Relaxed structures from a DFT study of SiCl2CH3 adsorbed on Si/Ti-terminated C54-TiSi2(131) (axes a < b < c)

They can include metastable forms and reference structures, such as a clean host or a free molecule. Learned potentials proposed many of the starting structures, and made any amorphous part.

A slab (CCl2H3Si49Ti24), relaxed in rev-vdW-DF2 with the first 36 atoms held:
79
Lattice="11.2998 0 0 -0.3276 9.7828 0 0 0 25" pbc="T T F"
Ti 2.534 0.134 6.02
Si -0.004 1.211 6
Si 8.731 2.317 6.04
Ti 6.192 3.394 6.02
Si 3.653 4.472 6
Si 1.088 5.578 6.04
Ti 9.849 6.655 6.02
Si 7.311 7.733 6
Si 4.746 8.839 6.04
Si 6.667 0.95 6.575
Si 4.103 2.057 6.615
Ti 1.564 3.134 6.596
Si 10.325 4.211 6.575
Si 7.76 5.317 6.615
Ti 5.221 6.395 6.596
Si 2.682 7.472 6.575
Si 0.117 8.578 6.615
Ti 8.879 9.656 6.596
Si 4.083 0.167 8.302
Si 1.518 1.274 8.342
Ti 10.279 2.351 8.322
Si 7.74 3.428 8.302
Si 5.175 4.535 8.342
Ti 2.636 5.612 8.322
Si 0.098 6.689 8.302
Si 8.832 7.796 8.342
Ti 6.294 8.873 8.322
Si 8.189 1.013 8.918
Ti 5.651 2.09 8.898
Si 3.112 3.168 8.878
Si 0.547 4.274 8.918
Ti 9.308 5.351 8.898
Si 6.769 6.428 8.878
Si 4.204 7.535 8.918
Ti 1.666 8.612 8.898
Si 10.427 9.69 8.878
Si 0.524 2.381 10.649
Ti 6.695 4.594 10.636
Si 4.174 5.652 10.621
Si 7.825 8.916 10.618
Si 5.59 0.264 10.692
Ti 3.051 1.333 10.687
Si 9.274 3.499 10.665
Si 1.614 6.77 10.681
Ti 10.362 7.842 10.683
Ti 9.735 1.016 11.224
Si 7.208 2.154 11.193
Ti 2.11 4.295 11.184
Si 10.886 5.392 11.201
Ti 5.739 7.567 11.18
Si 3.243 8.666 11.18
Si 4.619 3.266 11.301
Si 8.258 6.535 11.25
Si 0.631 9.766 11.281
Si 8.268 4.569 12.731
Ti 7.131 0.265 12.883
Si 4.683 1.309 12.939
Ti 3.141 6.793 12.886
Si 0.686 7.756 12.91
Si 1.982 2.5 13.002
Ti 10.715 3.562 12.978
Si 5.636 5.735 12.952
Si 9.267 8.944 12.987
Si 0.03 0.992 13.434
Si 8.711 2.095 13.444
Ti 2.217 9.779 13.436
Si 3.632 4.306 13.508
Si 1.175 5.288 13.517
Ti 9.855 6.454 13.547
Si 7.193 7.574 13.474
Si 4.753 8.627 13.517
Ti 6.256 3.291 13.566
Si 9.682 4.04 15.275
Cl 7.41 3.876 15.774
Cl 9.678 6.343 15.935
C 10.334 3.434 16.933
H 10.231 2.339 16.961
H 0.103 3.688 16.998
H 9.801 3.877 17.786

A slab (CCl2H3Si49Ti24), relaxed in rev-vdW-DF2 with the first 36 atoms held:
79
Lattice="11.2998 0 0 -0.3276 9.7828 0 0 0 25" pbc="T T F"
Ti 2.534 0.134 6.02
Si -0.004 1.211 6
Si 8.731 2.317 6.04
Ti 6.192 3.394 6.02
Si 3.653 4.472 6
Si 1.088 5.578 6.04
Ti 9.849 6.655 6.02
Si 7.311 7.733 6
Si 4.746 8.839 6.04
Si 6.667 0.95 6.575
Si 4.103 2.057 6.615
Ti 1.564 3.134 6.596
Si 10.325 4.211 6.575
Si 7.76 5.317 6.615
Ti 5.221 6.395 6.596
Si 2.682 7.472 6.575
Si 0.117 8.578 6.615
Ti 8.879 9.656 6.596
Si 4.083 0.167 8.302
Si 1.518 1.274 8.342
Ti 10.279 2.351 8.322
Si 7.74 3.428 8.302
Si 5.175 4.535 8.342
Ti 2.636 5.612 8.322
Si 0.098 6.689 8.302
Si 8.832 7.796 8.342
Ti 6.294 8.873 8.322
Si 8.189 1.013 8.918
Ti 5.651 2.09 8.898
Si 3.112 3.168 8.878
Si 0.547 4.274 8.918
Ti 9.308 5.351 8.898
Si 6.769 6.428 8.878
Si 4.204 7.535 8.918
Ti 1.666 8.612 8.898
Si 10.427 9.69 8.878
Si 0.522 2.386 10.62
Si 4.186 5.634 10.603
Si 1.643 6.753 10.632
Si 7.807 8.923 10.6
Si 5.589 0.261 10.684
Ti 3.057 1.329 10.66
Si 9.263 3.525 10.687
Ti 6.705 4.59 10.662
Ti 10.359 7.87 10.747
Ti 9.735 1.036 11.228
Si 7.229 2.153 11.172
Ti 2.1 4.298 11.193
Si 10.895 5.419 11.212
Ti 5.742 7.555 11.168
Si 3.242 8.656 11.185
Si 4.61 3.26 11.271
Si 8.249 6.527 11.278
Si 0.65 9.776 11.335
Si 8.303 4.552 12.846
Ti 7.099 0.292 12.883
Si 4.673 1.28 12.857
Ti 10.781 3.581 12.917
Ti 3.186 6.754 12.854
Si 2.001 2.49 13.004
Si 5.659 5.72 12.97
Si 0.797 7.692 12.972
Si 9.14 8.971 12.991
Si 11.243 1.177 13.452
Si 8.696 2.132 13.515
Ti 6.2 3.255 13.456
Si 3.636 4.283 13.499
Si 7.144 7.597 13.499
Si 4.776 8.573 13.489
Si 1.222 5.274 13.582
Ti 9.849 6.551 13.58
Ti 2.233 9.766 13.632
Si 10.932 8.953 14.674
Cl 9.638 6.028 15.777
Cl 2.873 0.257 15.851
C 10.756 9.045 16.542
H 9.705 8.863 16.808
H 0.098 0.256 16.886
H 0.08 8.279 17.022
